DFT results

Formula	Symmetry	Case	Method	Remark	Result
Ni3Si	Pm-3m	F_i diffusion	r²SCAN + harmonic transition-state theory	not checked against measurements; most of the impurity would be trapped at vacancies, so a measured diffusivity would be lower	log10 diffusivity (m²/s, T = 100 °C) -20.0; log10 diffusivity (m²/s, T = 400 °C) -13.8; log10 diffusivity (m²/s, T = 800 °C) -10.9; activation energy for diffusion from the Arrhenius slope at 400 °C 1.04 eV; log10 of the diffusion pre-exponential factor D_0 (m²/s) at 400 °C -6.0
bare (100) face of TiN	-	surface Ti atom (bonded to 5 N, and to N of the adsorbate; 0.1 Å above the adsorbate-free surface's top heavy atom) beside intact adsorbed pyridine, surface coverage 0.86 nm⁻²	RPBE ΔSCF on r²SCAN+rVV10 geometries	its lab check passed, but had no case like this; its calibration, in a metal, may not carry over	Ti 2p3/2 binding energy (referenced to the Fermi level, calibrated to one measured line) 455.07 eV